Formula & Symmetry & System & Functional & Remark & Result \\
\hline
monoclinic HfO2 & P21/c & F_O-Ti_Hf associate, 3-fold Hf-coordinated O site, mean distance 2.08 Å, total magnetic moment 1 μB for q = 0 and 2 μB for q = -1 & HISS & such values missed their lab check & vertical PL energy, conduction band electron captured by the defect at q = 0 0.06 eV; vertical photoionization energy for electron emission from charge state -1 2.21 eV \\
amorphous mixed oxide of indium, gallium and zinc in the atomic proportions 3:2:1 & - & O atom (neighbours In at 2.18 Å (which has 5 O), In at 2.26 Å (6 O), In at 2.28 Å (6 O), In at 2.32 Å (5 O); 2.53 Å from the defect) at an O vacancy (charge +2; the missing O was bonded to 4 In; nearest metals In at 2.3 Å, In at 2.4 Å, In at 2.6 Å, In at 2.7 Å and Ga at 3.3 Å) & HSE06 on r2SCAN geometries & such values missed their lab check; a learned potential made the glass; the structure isn't a minimum in HSE06 & NQCC C_Q for ¹⁷O 4.83 MHz; ηQ 0.20 \\
the aqueous cleavage of the Sn-O bond of Sn(OH)-OSnOH (a cluster model of SnO) by acid hydrolysis with H3O⁺ & - & 3 further explicit waters, etchant at 1 mol/L, hydrolysis & LC-ωPBE-D3(BJ)/SMD//B3LYP-D4 & this method missed its lab check; includes the metal's uptake of water; the metal may hold too few waters; forms with a further bridge, which can be much lower, were left out & ΔGRC relative to isolated reactants (T = 25 °C) -108.2 kJ/mol; relative free energy of the product complex (PC) at 25 °C, with the sum of the isolated reactants set to zero -95.3 kJ/mol \\
GaAl3P4 & P-43m & Co on Ga's site, an ordered alloy, with the pure elements as reservoirs & r2SCAN with HSE06 band edges & not checked against measurements & defect formation energy at mid-gap 1.60 eV; favored charge state for the Fermi level at the gap center -1 e \\
aqueous reaction Si(NH2)3-NH2 + F⁻ (Si–N cleavage, SiN_x cluster model) & - & extra explicit waters: 4, etchant: 1 M, mechanism: associative & LC-ωPBE-D3(BJ)/SMD//B3LYP-D4 & this method missed its lab check & ΔG‡ for Si-N bond cleavage via TS3 measured from the separated reactants at 25 °C 53.9 kJ/mol; relative free energy of the product complex (PC) at 25 °C, with the sum of the isolated reactants set to zero -13.5 kJ/mol \\
parallel bilayer of ZnBr2 in the CdI2 structure on HfSe2, stacking AbC–BcA & - & atomic planes listed from the bottom, A/B/C for anions, layers strained to share one in-plane unit cell & rev-vdW-DF2 & not checked against measurements & VBM energy with the top-side vacuum level set to zero -5.621 eV; CB edge position vs. top vacuum level -5.119 eV \\
Ti & P63/mmc & Cl bound to a monovacancy, Cl coordination: 5 Ti, incl. E_f(vacancy), Cl source: Cl2 gas & r2SCAN+rVV10 on rescaled r2SCAN geometries & not checked against measurements & E_sol (no ZPE) 0.42 eV; heat of solution with the ZPE correction calculated in r2SCAN 0.45 eV \\
non-crystalline Ga-Zn oxide of metal composition Ga:Zn = 1:1 & - & O atom (neighbours Ga at 1.77 Å (which has 4 O), Zn at 1.93 Å (4 O), Zn at 2.06 Å (4 O)), defect-free quenched configuration #2, spectral broadening 1 eV, measured ZnO peak used as the energy calibration standard & r2SCAN with half a core hole & not checked against measurements; a learned potential made the glass & O K-edge XANES peak height (absolute cross section, peak 1 of 3) 0.99 Mb; maximum cross-section σ_max of O K-edge absorption peak 2 of 3 1.07 Mb; O K-edge absorption cross section at the 3rd of 3 peaks 0.56 Mb \\